Computed values

crystal & symmetry & functional & calculated bandgap [eV] \\
\hline
CaRh3Sn2 & P6mm, hexagonal & r2SCAN & 0.00 \\
Ba2SrSc & Pmmm, orthorhombic & PBEsol & 0.00 \\